isolated neutral Sn–Au atom pair, lowest state found, referenced to the free atoms / scalar-relativistic ωB97M-V (remark: not checked against measurements) / interatomic potential at 1.5 Å: 36.02 eV / interatomic potential at 1.6 Å: 22.22 eV / interatomic potential at 1.8 Å: 7.318 eV / interatomic potential at 2 Å: 1.023 eV / interatomic potential at 2.2 Å: -1.490 eV / interatomic potential at 2.4 Å: -2.328 eV
Si₃N₄ (trisilicon tetranitride), Si knock-on, β-Si₃N₄ structure, PKA coordinated by 4 N, 182-atom supercell, 0 K, recoil direction [-0.23 -0.31 0.54 1], 41° from the direction to a bonded neighbor, impact parameter 0.8 Å with the N atom 3.8 Å ahead, single trajectory at a PKA energy of 56.3 eV / HSE06 on r²SCAN geometries (remark: not checked against measurements; run without spin, though a magnetic state lies lower) / stored energy E_stored of the displacement damage after structural relaxation: 15.90 eV
gas-phase dissociative ionization e⁻ + GaMe2(OiPr) → GaMe(OiPr) + CH3⁺ + 2 e⁻ / CCSD(T)//ωB97X-D3(BJ) (remark: not checked against measurements) / 0 K thermochemical threshold energy: 13.06 eV
cubic Si (elemental silicon) in Fd-3m, cubic, (111) coherent twin boundary, compressed by 3% perpendicular to the plane, with the work term for that constant stress included / r2SCAN (remark: not checked against measurements) / fault energy per unit area: 32.8 mJ/m²
aqueous-phase ligand substitution step [Ge(OH)₆]²⁻ + C₂H₅NO₂ ⇄ [Ge(C₂H₄NO₂)(OH)₅]²⁻ + H₂O, ligand, in any protonation state: glycinate / r²SCAN-D4/SMD//B3LYP-D4 with no outer waters (remark: not checked against measurements, and ωB97M-V/SMD's mean absolute error on binding constants is 8.1 log units) / decadic logarithm of Keq at 25 °C: 4.6
tetragonal TiGeSb in P4/nmm, tetragonal, r2SCAN lattice parameters and atomic positions / LAK + Boltzmann transport with a constant relaxation time (remark: the same calculation in r2SCAN missed its lab check on Hall coefficients for a constant mean free path; a component's sign depends on the scattering that is assumed; so anisotropic that a polycrystal's value can lie far from the mean) / ordinary Hall coefficient R0 at 295 K in a weak field parallel to a (negative for electron-like carriers): -0.562 ×10⁻¹⁰ m³/C / 295 K low-field ordinary Hall coefficient (B along c, electrons negative, holes positive): 2.41 ×10⁻¹⁰ m³/C / ordinary Hall coefficient R0 in the weak-field limit at 295 K, averaged over directions (negative for electron-like carriers): 0.429 ×10⁻¹⁰ m³/C
Ir(111) + 11.8 F/nm² (adsorbed on the bare surface), reaction 1/2 F2(g) → F(surface), simulation cell with a 0.76 nm² cross-section parallel to the surface / rev-vdW-DF2//r²SCAN+rVV10 (remark: r2SCAN+rVV10 missed its lab check) / average reaction energy from zero to this coverage: -2.40 eV / avg. reaction energy, initial coverage 7.9 nm⁻², final coverage as stated: -2.38 eV
bare W(110), reaction Hf(NMe2)4 → C8H23HfN4* + H* (by C-H scission; Hf(NMe2)4 = tetrakis(dimethylamido)hafnium) at a full inhibitor layer of butanal (bound by butanal → C4H7O* + ½ H2; 4.0 per nm²), less one molecule per cell,, 1.48 nm² cell, gas at 10 Pa / transition-state theory on rev-vdW-DF2//r²SCAN+rVV10 (remark: not checked against measurements; assumes that the H is carried off; with estimated vibrations) / log10 of the net rate per site in s⁻¹ at 150 °C, ignoring competing reactions: -3.1 / log10 of the net rate per site in s⁻¹ at 250 °C, ignoring competing reactions: -3.8 / log10 of the net rate per site in s⁻¹ at 350 °C, ignoring competing reactions: -4.2
amorphous HfO₂ surface with an OH density of 6.7 nm⁻², trimethylamine adsorbed, 1.19 nm² supercell, gas pressure 10 Pa / transition-state theory on rev-vdW-DF2//r²SCAN+rVV10 (remark: not checked against measurements; one patch of a glass that a learned potential made) / log10 θ_mol,eq (fractional, non-reactive) at 250 °C: -4.5
amorphous ternary oxide containing gallium and zinc in a mole ratio of 1 to 5, Zn atom (neighbours O at 1.93, 1.94, 1.94 and 2.13 Å; nearest metal Zn at 2.87 Å; 7.24 Å from the defect) at an O vacancy holding one H (charge 0; as H on metal; the missing O was bonded to 1 Ga and 2 Zn; nearest metals Zn at 1.8 Å, Zn at 2.1 Å, Zn at 2.7 Å, Zn at 2.8 Å and Ga at 2.8 Å) / HSE06 on r²SCAN geometries (remark: not checked against measurements; a learned potential made the glass; the structure isn't a minimum in HSE06; the isotropic part lacks core polarization; this form is never the stable one in HSE06) / A_iso(⁶⁷Zn): 5.9 MHz / smallest-magnitude principal value of the ⁶⁷Zn hyperfine tensor: 5.1 MHz / principal value of A(⁶⁷Zn) with the second-largest magnitude: 5.3 MHz / principal value of A(⁶⁷Zn) with the largest magnitude: 7.3 MHz
HfCp(NMe2)3 adsorbed on TiN(111), with a full layer of O in the places of the next N, coverage 0.68 per nm², intact / r²SCAN+rVV10 (remark: an idealized termination; a bond of the surface opens) / energy cost of deforming the surface to its adsorbed geometry: 1.49 eV / adsorbate deformation energy: 0.75 eV / interaction energy (E_int) of the distorted fragments, adsorbate and surface: -4.24 eV / nonlocal dispersion contribution to the adsorption energy: -0.74 eV
BN in P63mc, extrinsic stacking fault on (0001) / HSE06 on r²SCAN geometries (remark: not checked against measurements) / fault energy per unit area: -345 mJ/m²
gas-phase ion-pair formation e⁻ + GeMeEt → GeMe⁺ + C2H5⁻ + e⁻ / ωB97M-V//ωB97X-D3(BJ) (remark: not checked against measurements) / 0 K thermochemical threshold energy: 9.69 eV
H₂S adsorption on clean P4_2/mnm SnO₂(110), coverage 0.78 per nm², reacted: split into SH (on Sn) and H (on O), 1 S-H bond opened / ωB97M-V//r²SCAN+rVV10 (remark: not checked against measurements; depends on the slab's thickness) / reactive adsorption energy from the gas (negative if exothermic): -2.20 eV
amorphous ternary oxide containing indium and zinc in a mole ratio of 2 to 1, O atom (bonded to 3 In; 3.21 Å from the defect) at interstitial H (charge +1; as a hydroxyl; nearest metals Zn at 2.3 Å, In at 2.6 Å, In at 2.7 Å, In at 2.8 Å and In at 2.8 Å) / HSE06 on r²SCAN geometries (remark: such values missed their lab check; a learned potential made the glass; the sign means little, as η is near 1) / ¹⁷O QCC (C_Q): -4.83 MHz
amorphous ternary oxide containing indium and zinc in a mole ratio of 1 to 3, O atom (bonded to 1 In and 3 Zn; 3.84 Å from the defect) at an O vacancy (charge +2; the missing O was bonded to 1 In and 3 Zn; nearest metals Zn at 2.1 Å, In at 2.2 Å, Zn at 2.3 Å, Zn at 2.4 Å and In at 3.4 Å) / LAK on r²SCAN geometries (remark: such values missed their lab check; a learned potential made the glass; includes a lasting rearrangement of the glass) / ¹⁷O QCC (C_Q): -2.70 MHz
tetragonal (P42/nmc) ZrO2 with N on 3.12% of the anion sites and F on 3.12% of the anion sites, variable-cell relaxation to zero stress, Zr₃₂O₆₀N₂F₂ supercell / LDA (remark: the same calculation in r2SCAN+rVV10 missed its lab check) / mean strain-clamped static permittivity, electronic plus ionic: 41.9 / smallest principal value of εr^S (static): 21.2 / intermediate principal value of the clamped static dielectric tensor: 50.6 / highest principal component of the static clamped-strain permittivity: 54.1
atomic B on the ferromagnetic Co(0001) surface, B at 2.1 at./nm², strongest binding site / rev-vdW-DF2 / maximum atomic displacement d_max in the host: 0.07 Å / lattice distortion energy of the host: 0.09 eV
Al(Me-amd)(CH3)2 adsorbed on Rh(111), Me-amd: N,N'-dimethylacetamidinate / rev-vdW-DF2 (remark: this method missed its lab check on binding energies; some starts fell apart, so it may be short-lived) / free energy of adsorption with harmonic vibrational contributions at 200 °C and 10 Pa: -0.79 eV / free energy of adsorption with harmonic vibrational contributions at 300 °C and 10 Pa: -0.44 eV / free energy of adsorption with harmonic vibrational contributions at 400 °C and 10 Pa: -0.09 eV
C substitution for Si at the (011) TB of C54 TiSi₂, solute coverage of one atom per 1.13 nm², a < b < c setting / RPBE (remark: not checked against measurements) / E_seg,min (from a substitutional site in bulk TiSi₂, negative if bound): -0.60 eV
hydroxylated monoclinic ZrO2(-111), with 4.5 bridging OH per nm², reaction O-H* + O-Zr(NEtMe)3* → (O)2Zr(NEtMe)2* + HNEtMe (later ligand exchange; following O-H* + Zr(NEtMe)4 → O-Zr(NEtMe)3* + HNEtMe; the grafted Zr is bonded to two O of the surface), 1.33 nm² cell / transition-state theory on HSE06-D3(BJ)//r²SCAN+rVV10 (remark: r2SCAN+rVV10 missed its lab check on barriers; the products lie above the transition state) / common logarithm of the reaction rate constant over the barrier (s⁻¹) at T = 100 °C: -1.8 / common logarithm of the reaction rate constant over the barrier (s⁻¹) at T = 200 °C: 1.4 / common logarithm of the reaction rate constant over the barrier (s⁻¹) at T = 300 °C: 3.5 / common logarithm of the reaction rate constant over the barrier (s⁻¹) at T = 400 °C: 5.0
tetragonal (P42/nmc) Hf0.5Zr0.5O2 with Ga on 6.25% of the cation sites and compensating vacancies on 1.56% of the O sites, clamped to the polar phase's (001) plane at 0% biaxial strain, in its own lowest orientation, one quasi-random Hf15Zr15Ga2O63 cell / PBEsol (remark: the same calculation in r2SCAN+rVV10 missed its lab check; the tetragonal cell is distorted, and is tetragonal only on average) / relative energy with respect to the ferroelectric Pca2_1 film: 16.2 meV per formula unit
amorphous ternary oxide containing gallium and zinc in a mole ratio of 2 to 1, O atom (bonded to 2 Ga and 1 Zn; 3.04 Å from the defect) at an O vacancy holding one H (charge -1; as H on metal; the missing O was bonded to 3 Ga; nearest metals Ga at 1.8 Å, Ga at 2.4 Å, Ga at 2.5 Å, Ga at 2.6 Å and Zn at 3.0 Å) / r2SCAN (remark: such values missed their lab check; a learned potential made the glass; metals trap two of the electrons, and in HSE06 such forms are almost never as stable as charge +1) / ¹⁷O QCC (C_Q): 6.11 MHz / asymmetry parameter η of the electric field gradient tensor: 0.01
1L-NbOCl₂ in the NbOI₂-type phase, at +2% strain along the metal-oxygen chain axis with the other axis held, in a form with no polar shift, on the polar form's lattice / LDA (remark: not checked against measurements) / E_rel (reference: polar structure): 68.17 meV per 8-atom cell
the gas-phase dissociative ionization e⁻ + FSO3H → HOSFO⁺ + O + 2 e⁻, parent molecule: fluorosulfonic acid / ωB97M-V//ωB97X-D3(BJ) (remark: not checked against measurements) / 0 K thermochemical threshold energy: 15.50 eV
V_O near the SiO₂/4H-SiC(1-100) interface, d = 3.2 Å from interface 2 into a-SiO₂, local coordination 2 × Si / HISS (remark: one site in one model; not converged with the cell's size; the same calculation in HSE06 missed its lab check) / Et − Ev (+2/0), 4H-SiC: 0.49 eV
a single Ru adatom on Ta(110) with In in a quarter of its top layer / r²SCAN+rVV10 (remark: the added element's arrangement is assumed) / shortest distance to an Ta atom at the most stable adsorption site: 2.45 Å / vertical adatom height in the most favourable adsorption site, referenced to the clean surface's outermost atom: 1.20 Å / net Bader charge at the lowest-energy adsorption site: -0.93 e / Hirshfeld spin moment (absolute value) of the adsorbed atom at its global-minimum adsorption site: 0.00 Bohr magnetons
hexagonal Pd₂Si (dipalladium silicide) in P-62m, hexagonal, freestanding 0.47-nm-diameter nanowire oriented along the [2-1-10] direction, 8 atoms per unit cell, composition Pd₅Si₃ / r2SCAN / N_broken/N_bulk for bonds no longer than 3.06 Å in the ideal cut: 51 % / proportion of under-coordinated atoms in the unrelaxed, as-cut geometry: 100 %
2H-tungsten(IV) sulfide in P6₃/mmc, hexagonal, interstitial Fe / HSE06 (remark: a lower state may be missing; this method missed its lab check on levels) / emission FWHM at 300 K for hole capture in charge state 0: 0.24 eV
hexagonal MgRh₆P₄ in P-6m2, hexagonal, r2SCAN lattice parameters and atomic positions / LAK / resistivity–mean free path product for transport along a, constant-λ approximation: 25.0 ×10⁻¹⁶ Ω m² / product of bulk resistivity and electron mean free path for current along c, with constant mean free path: 24.2 ×10⁻¹⁶ Ω m² / ρλ product (constant mean free path, from the direction-averaged conductivity): 24.7 ×10⁻¹⁶ Ω m²
near-interface O vacancy in Al₂O₃/Si(001), 1.4 Å into the amorphous Al2O3 from interface 1, the upper (001) face of Si against Al2O3, at a site bonded to 2 Al + 1 Si, Fermi level at the VBM of Si, against O2 molecules / HSE06 (remark: one site in one model; not checked against measurements) / formation energy (q = +1): 4.80 eV
gaseous SnHI3 / PBE0-D3(BJ) / distance from the central Sn to the ligand H atom: 1.703 Å / distance from the central Sn to the ligand I atom: 2.668 Å / partial charge on the central Sn from IAO population analysis: 0.66 e / Q_Bader of the central Sn: 1.37 e